Simulation summary

Q: What does r2SCAN give for P migration by the interstitial mechanism in BAs (zinc-blende, charge -1) (remark: this method missed its lab check)?
A: The 3D migration barrier is 1.55 eV.

Task: estimate the r2SCAN result for Al at infinite dilution in W₇Ta (space group P4/mmm) (remark: it replaces Ta; with a chemical potential of -0.45 eV for the replaced atom).
Answer: ΔH_sol (elemental solute reference) 0.23 eV

Task: estimate the r2SCAN result for the (010) surface of HfGe2 (space group Cmcm) (ending in Ge over Hf).
Answer: E_vac − EF 4.28 eV

Q: What does HSE06 give for the (120) facet of Ge₇Si₉ (space group P1) (Ge₄Si₄-terminated, with Ge₃Si₅ beneath, from the bulk band edges)?
A: The CBM depth below vacuum is 4.09 eV.

Q: What does r2SCAN give for hole self-trapping in Sc₂La₂BaO₇ (space group P4₂/mnm)?
A: The polaron self-trapping energy is 0.51 eV, the energy level above the valence band maximum is 1.57 eV, the energy cost of the lattice distortion is 1.06 eV and the barrier height for site-to-site hopping is 0.25 eV.

Task: estimate the r2SCAN with HSE06 band edges result for Si vacancy in BaSiN2 (space group Cmce).
Answer: transition level (4+/3+) above Ev 0.55 eV, transition level (4+/3+) below Ec 3.58 eV, donor level (1+/0) above Ev 1.65 eV, donor level (1+/0) below Ec 2.47 eV, transition level (0/3-) above Ev 1.73 eV and transition level (0/3-) below Ec 2.40 eV

Q: What does r2SCAN+rVV10 give for NiAs-type ScTe (space group P63/mmc)?
A: The volume per atom is 25.3 A^3/atom.

Task: estimate the HSE06 result for a Li-on-Zn substitution paired with a Si-on-Zn substitution (LiZn–SiZn) in wurtzite ZnO (space group P6₃mc).
Answer: net spin moment at charge +1 0 μ_B